Calculated properties

- (101)-oriented alpha-cristobalite SiO₂ with a silanol number of 4.9 OH/nm2 (all single silanols), reaction O-GaMe2* + glycol → O-GaMe(OCH2CH2OH)* + CH4 (co-reactant's ligand exchange; following O-H* + GaMe3 → O-GaMe2* + CH4; the grafted Ga is bonded to one O and one OH of the surface), 1.63 nm² cell: r²SCAN+rVV10 highest occupied level of the slab (before the step, relative to vacuum) -6.75 eV, lowest unoccupied level of the slab (before the step, relative to vacuum) -1.49 eV, change in the cell's outward dipole (at the transition state, from the surface before the step) 0.62 e Å
- Si(100)-(2×1), with one Br on each dimer atom, etch step (*Si)2(*SiBr)SiBr + NH3(g) → (*Si)2(*SiBr)Si(NH2) + HBr(g) (NH3 replacing Br), 1.18 nm² cell: r²SCAN+rVV10 (remark: its k-points omit Γ, so the gap may be too wide) highest occupied level of the slab (before the step, relative to vacuum) -5.95 eV, lowest unoccupied level of the slab (before the step, relative to vacuum) -4.47 eV, highest occupied level of the slab (after the step, with any gaseous product gone, relative to vacuum) -5.78 eV, lowest unoccupied level of the slab (after the step, with any gaseous product gone, relative to vacuum) -4.28 eV
- Si₀.₅Ge₀.₅(100)-(2×1):H (one H per dimer atom), etch step (*Ge)(*Si)(*SiH)Ge(OH) + H2O(g) + H2O(g) → (*Ge)(*SiH)Ge(OH)2 + *SiH + H2O(g) (H2O breaking the Ge-Si back bond, with a second H2O as the proton's relay), at the Ge that starts bonded to O at 1.81, Si at 2.40, Si at 2.48 and Ge at 2.45 Å, whose 2.40 Å bond breaks, 1.22 nm² cell: r²SCAN+rVV10 (remark: its k-points omit Γ, so the gap may be too wide; one random arrangement of the alloy) highest occupied level of the slab (before the step, relative to vacuum) -5.05 eV, lowest unoccupied level of the slab (before the step, relative to vacuum) -3.40 eV, highest occupied level of the slab (after the step, with any gaseous product gone, relative to vacuum) -5.16 eV